r2SCAN meta-GGA run on monoclinic Sc3Ni4Zn2 [No. 12] finished: density = 6.307 g/cm³, mean distance to the nearest neighbour = 2.509 Å, lattice constant a = 7.580 Å, lattice constant b = 4.422 Å, lattice constant c = 7.945 Å, β of the conventional cell = 98.30 °
DFT (PBEsol) run on orthorhombic Cd9Li [No. 47] finished: density = 8.330 g/cm³, mean distance to the nearest neighbour = 2.979 Å, lattice constant a = 3.090 Å, lattice constant b = 4.350 Å, lattice constant c = 15.11 Å, mean distance from the Cd site to its 12 nearest neighbours = 3.067 Å
r2SCAN meta-GGA run on rhombohedral AlGa4NSb4 [No. 160] finished: density = 5.347 g/cm³, mean distance to the nearest neighbour = 2.440 Å, lattice constant a = 4.134 Å, lattice constant c = 50.79 Å, mean distance from the Sb site to its 4 nearest neighbours = 2.604 Å
r2SCAN meta-GGA run on Mo3Cr3Ge2 [R32] finished: density = 9.070 g/cm³, mean distance to the nearest neighbour = 2.436 Å, lattice constant a = 6.739 Å, lattice constant c = 8.228 Å, mean distance from the Mo site to its 14 nearest neighbours = 2.770 Å
HSE06 hybrid DFT run on SrIn2S4 [I422] finished: density = 4.010 g/cm³, mean distance to the nearest neighbour = 2.582 Å, lattice constant a = 7.548 Å, lattice constant c = 6.478 Å, mean distance from the In site to its 4 nearest neighbours = 2.475 Å
HSE06 hybrid DFT run on orthorhombic Cd2SSe [No. 66] finished: density = 6.438 g/cm³, mean distance to the nearest neighbour = 2.747 Å, lattice constant a = 7.885 Å, lattice constant b = 11.14 Å, lattice constant c = 7.890 Å
r2SCAN meta-GGA run on In7Zn5 [Pmm2] finished: density = 7.330 g/cm³, mean distance to the nearest neighbour = 2.861 Å, lattice constant a = 3.083 Å, lattice constant b = 9.202 Å, lattice constant c = 9.028 Å, mean distance from the Zn site to its 12 nearest neighbours = 3.027 Å
r2SCAN meta-GGA run on orthorhombic VNbO4 [No. 65] finished: density = 5.214 g/cm³, mean distance to the nearest neighbour = 1.987 Å, lattice constant a = 6.569 Å, lattice constant b = 6.677 Å, lattice constant c = 3.018 Å, shortest distance from V to another atom = 1.995 Å
r2SCAN meta-GGA run on orthorhombic Sn3PbO8 [No. 71] finished: density = 7.584 g/cm³, mean distance to the nearest neighbour = 2.073 Å, lattice constant a = 6.517 Å, lattice constant b = 6.805 Å, lattice constant c = 6.826 Å, mean distance from the Sn site to its 6 nearest neighbours = 2.074 Å
r2SCAN meta-GGA run on orthorhombic Au2SnSb [No. 74] finished: density = 11.39 g/cm³, mean distance to the nearest neighbour = 2.846 Å, lattice constant a = 8.005 Å, lattice constant b = 11.39 Å, lattice constant c = 8.114 Å
r2SCAN meta-GGA run on HgTi2C [R-3m] finished: density = 8.665 g/cm³, mean distance to the nearest neighbour = 2.339 Å, lattice constant a = 3.115 Å, lattice constant c = 21.09 Å, mean distance from the Hg site to its 12 nearest neighbours = 3.053 Å
r2SCAN meta-GGA run on hexagonal CrW3C2N2 [No. 187] finished: density = 13.81 g/cm³, mean distance to the nearest neighbour = 2.141 Å, lattice constant a = 2.857 Å, lattice constant c = 11.15 Å, mean distance from the W site to its 6 nearest neighbours = 2.189 Å